Computed values

compound; space group; system; functional; remark; result
PbFI; P4/nmm; sheet, 2 layers; rev-vdW-DF2; -; ionization energy 6.6 eV
Li4Br3Cl; Pm-3m; -; LDA; -; calculated band gap 5.4 eV
wurtzite magnesium telluride; -; (10-10)-oriented surface, 15.8 Å film; PBE; doubtful: it includes the strain energy of another functional's geometry; surface energy 0.3 J/m2
Gd2LuScO6; P2_1/c, monoclinic; -; PBE; doubtful; formation energy -3.5 eV/atom
tetragonal strontium hafnate; -; -; MACE-MPA-0+D3(BJ) (machine-learned potential); -; volume 14 Å³/atom
LaCuSbO; P4/nmm, tetragonal; (100)-oriented surface, 8.2 Å film; PW91; -; work function 2.8 eV
GeSi3; Cmcm, orthorhombic; (110)-oriented surface, 6.3 Å film, hydrogen-capped; HSE06@PBE; -; electron affinity 3.1 eV
rock-salt SnTe; Fm-3m; Cu substituting for Sn, 1 in 16; PBEsol; doubtful; substitution energy 0.9 eV
MgCdCl4; C2/m; -; optB86b-vdW; -; hole mass (harmonic mean over directions) 1.473 m_e
Cd3Zn2S2Se3; Cm; -; PBE; -; hole mass (harmonic mean over directions) 0.233 m_e
A15 niobium-germanium; Pm-3n, cubic; As incorporated on the Ge sublattice, 1 in 8; SevenNet-l3i5 (machine-learned potential); -; substitution energy -0.3 eV
CuSn4AuBi4; C2, monoclinic; -; PBE; -; lowest optical phonon at the zone centre (negative if imaginary) 25.00 cm⁻¹
MnP-type platinum silicide; -; -; PBEsol; -; density of states at the Fermi level 0.218 states/eV per atom
Bi3SbSeTe5; Cm, monoclinic; (010)-oriented surface, 6.5 Å film; PBEsol; -; surface energy 0.4 J/m2
NbWTe4; Cm; sheet, 1 layer; LDA; -; cleavage energy 0.4 J/m2
GeSiO4; I-4, tetragonal; -; HSE06; -; "calculated widest gap near the Fermi level 6.336 eV; calculated gap between filled and empty levels 6.336 eV"